Simulation summary

1. CuPt2Mo4Nb [P-4m2], substitutional Ag impurity at the Cu site (Ag(Cu)), sublattice concentration 1/4: HSE06 substitution energy 0.95 eV